DFT results

| compound | symmetry | system | method | remark | result | observed |
|---|---|---|---|---|---|---|
| intermetallic Ru₆PtNi₂ | P3̄m1, trigonal | - | PET-OMat-S (machine-learned potential) | - | C44 109.3 GPa; Poisson's ratio (Voigt–Reuss–Hill average) 0.280; speed of sound (longitudinal, polycrystalline) 5.820 km/s; transverse wave speed cT in a polycrystalline solid 3.216 km/s; elastic-constant Debye temperature TD 448.1 K | - |
| BaAg2SnSe4 | I-42m | - | M06-SX | - | theoretical Eg 0.9 eV | BaAg2SnSe4 (orthorhombic, I222): band gap 1.42 eV |
| LiAgSn₂Te₂F₂ | P4̄m2, tetragonal | - | PBEsol | without LO-TO splitting | highest Γ-point phonon frequency 314 cm⁻¹ | - |
| FeGaAl | I4mm | at 4 GPa | HSE06 | - | a 2.980 Å; c 8.231 Å; D_calc 6.934 g cm⁻³; average nearest-neighbour interatomic distance 2.458 Å; distance from gallium to the closest atom in its first coordination shell 2.482 Å; first-shell Ga bond distance (max.) 2.980 Å | - |
| intermetallic Pd₄ZnAg₂ | Immm, orthorhombic | - | HSE06 | - | density of electronic states g(E) within roughly 0.2 eV on either side of the Fermi level 0.219 states/eV per atom | - |
| LiCa₂AgCl₆ (lithium calcium silver chloride) | R3, rhombohedral | (0001) plane strained biaxially by +1% | r²SCANh | - | theoretical minimum direct energy gap 5.093 eV | - |
| intermetallic Mn₃Co₅ | Pmm2, orthorhombic | (001) plane strained biaxially by +4.5% | r2SCAN | - | theoretical Eg 0.0 eV | - |
| Cr₂Se₂ClI | Pmm2, orthorhombic | - | TM | - | largest local magnetic moment (spin contribution) 3.018 μ_B | - |